First-principles data

At the DD-RSH-CAM level, Ni at an interstitial site in 2H-WS2 (remark: a lower state may be missing; less sure for a partly filled d or f shell; this method missed its lab check) shows an ε(0/+) − E_v of 1.56 eV and an E_c − ε(0/+) of 0.06 eV.
According to HSEsol, substitutional Hg on the Si site in α-quartz SiO2 in #154 (ground-state configuration in each charge state) (remark: not checked against measurements) has an ε(2-/-) − E_v of 3.83 eV, a pressure dependence of the (-1/-2) level above E_V, d(E_T − E_V)/dP of -1 meV/GPa and a pressure coefficient of E_C − ε(-1/-2) of 105 meV/GPa.
At the G0W0@r2SCAN + r2SCAN relaxation energies level, substitutional B on the O site in monoclinic HfO2 (Wyckoff 4e, neighbour shell 3 × Hf + 1 × O, d_avg = 2.19 Å) (remark: an unsure finite-size correction; the host's gap may be too narrow; not converged with the cell's size; not checked against measurements) shows an ε(3+/5+) − E_v of 3.15 eV.
At the dielectric-dependent range-separated hybrid r2SCAN level, Ag_In point defect in suspended monolayer InSe (remark: such values missed their lab check) shows an ε(-/0) − E_v of 2.02 eV, an E_c − ε(-/0) of 1.16 eV, an ε(0/-1) vs. vacuum of -4.92 eV, an ε(2-/-) − E_v of 2.73 eV, an E_c − ε(2-/-) of 0.45 eV and an ε(-1/-2) vs. vacuum of -4.22 eV.
At the r2SCAN+rVV10 level, complex of O_Se and an adjacent in-plane V_Se in a free-standing 2H-phase MoSe2 monolayer (remark: such values missed their lab check) shows an ε(0/+) − E_v of -0.28 eV, an E_c − ε(0/+) of 1.85 eV, an ε(+1/0) vs. vacuum of -5.86 eV, an ε(-/0) − E_v of 1.30 eV, an E_c − ε(-/0) of 0.27 eV and an ε(0/-1) vs. vacuum of -4.28 eV.
According to HSE06 on r2SCAN geometries, an interstitial Rh solute atom in hydrogen-containing amorphous silicon nitride (SiN:H, 20% H) (mean over the most stable site of each cell) (remark: not checked against measurements; the glass is a bond-switching model; the guest binds to a flaw of the glass in some cells; inside a band) has an ε(2+/3+) − E_v of -0.01 eV.
At the r²SCAN level, interstitial oxygen in amorphous gallium zinc oxide (Ga:Zn = 2:1) (site optimized at q = 0 to a peroxide unit, with Ga neighbors 2.06 and 2.22 Å from one O and 1.95 and 2.08 Å from the other) (remark: a learned potential made the glass; not checked against measurements, and a related check on crystals missed; one site in one model) shows an ε(2-/0) − E_v of 0.50 eV.
At the r2SCAN with HSE06 band edges level, substitutional Zr on the Ga site in zinc blende GaAs (remark: spin-orbit coupling matters here, and is left out; less sure for a partly filled d or f shell; this method missed its lab check) shows an ε(0/+) − E_v of 1.06 eV and an E_c − ε(0/+) of 0.30 eV.